DFT-LDA gives the (100) surface of Co2Ni (I4/mmm) (6.1 Å film) (remark: doubtful: it includes the strain energy of another functional's geometry) a γ_surf of 3.33 J/m2.
optB88-vdW predicts that the (110) surface of Mg5In4Al (P4/mmm) (8.9 Å film) (remark: doubtful: it includes the strain energy of another functional's geometry) has a γ_surf of 0.60 J/m2.
r2SCAN meta-GGA gives Ti2Ge(10-10) (#189) (11.9 Å film) a γ_surf of 2.28 J/m2.
WC gives YAsSe(010) (#62) (5.8 Å film) (remark: doubtful: it includes the strain energy of another functional's geometry) a γ_surf of 1.37 J/m2.
BEEF-vdW predicts that the (001) facet of ferberite (FeWO4) (4.9 Å film) (remark: doubtful: it includes the strain energy of another functional's geometry) has a γ_surf of 0.70 J/m2.
PET-OMAD-S (machine-learned potential) gives Ag4Al7(100) (#12) (9.1 Å film) a γ_surf of 1.00 J/m2.
DFT (PBEsol) gives the (110) surface of Ti4MoNi (P4/mmm) (8.7 Å film) a γ_surf of 2.05 J/m2.
r²SCAN+D4 predicts that Bi3AsSe3(010) (#11) (6.3 Å film) (remark: doubtful: it includes the strain energy of another functional's geometry) has a γ_surf of 0.62 J/m2.
HISS predicts that Hf6NO(10-10) (#148) (8.0 Å film) (remark: doubtful: it includes the strain energy of another functional's geometry) has a γ_surf of 2.36 J/m2.
SevenNet-0 (machine-learned potential) gives Ir5CuAl4(110) (#123) (6.3 Å film) a γ_surf of 1.97 J/m2.
HSE06 hybrid DFT predicts that RuNi4Al5(100) (#12) (17.8 Å film) (remark: doubtful: it includes the strain energy of another functional's geometry) has a γ_surf of 1.97 J/m2.
vdW-DF2 gives the (010) surface of ScNbO4 (C2/c) (10.5 Å film) (remark: doubtful: it includes the strain energy of another functional's geometry) a γ_surf of 0.77 J/m2.
DFT-LDA predicts that ScSeS(110) (#2) (11.5 Å film) (remark: doubtful: it includes the strain energy of another functional's geometry) has a γ_surf of 0.90 J/m2.
HSEsol gives the (0001) surface of Mg4Cu2Zn (R-3m) (21.1 Å film) (remark: doubtful: it includes the strain energy of another functional's geometry) a γ_surf of 0.91 J/m2.
BEEF-vdW predicts that RhNiP(100) (#129) (5.2 Å film) has a γ_surf of 1.73 J/m2.
r2SCAN meta-GGA gives MgSc4Al5(110) (#123) (8.9 Å film) a γ_surf of 1.17 J/m2.
DFT-LDA predicts that YAsO(100) (#44) (7.8 Å film) has a γ_surf of 1.04 J/m2.
HSE06 hybrid DFT gives LaBi2Sb2(010) (#63) (13.7 Å film) (remark: doubtful: it includes the strain energy of another functional's geometry) a γ_surf of 0.30 J/m2.
HSE06 hybrid DFT gives the (110) surface of Cu2SnS2Se (Cmc21) (5.8 Å film) (remark: doubtful: it includes the strain energy of another functional's geometry) a γ_surf of 0.39 J/m2.
HSE06 hybrid DFT gives Sc3RuGa2Al3(10-10) (#189) (5.7 Å film) (remark: doubtful: it includes the strain energy of another functional's geometry) a γ_surf of 1.71 J/m2.
DFT-LDA gives In3P2As(010) (#9) (18.9 Å film) (remark: doubtful: it includes the strain energy of another functional's geometry) a γ_surf of 0.71 J/m2.
PET-OMAD-S+D3(BJ) (machine-learned potential) gives alpha-cristobalite GeO2(100) (#92) (12.5 Å film) a γ_surf of 0.66 J/m2.
SOGGA gives Ti3Fe4Ga(110) (#123) (10.3 Å film) (remark: doubtful: it includes the strain energy of another functional's geometry) a γ_surf of 2.74 J/m2.
DFT (PBEsol) predicts that ZrAsS(100) (#71) (8.9 Å film) has a γ_surf of 1.30 J/m2.